DFT results

a free-standing (001) film of 6 cation layers cut from antipolar orthorhombic (Pbca) Hf0.5Zr0.5O2, indexed on a 10.0 × 5.2 × 5.1 Å cell, Hf and Zr in alternate planes, bare, doped with 2 La for Hf and 1 O vacancy per 53 Å² cell, dopants in the outermost cation layer by one-shot HSE06 on r²SCAN+rVV10 orbitals and geometries (remark: the same calculation in r2SCAN+rVV10 missed its lab check; the doped film is only metastable with the dopants in the middle) -> segregation energy relative to the film center (negative if favorable) -1.235 eV per La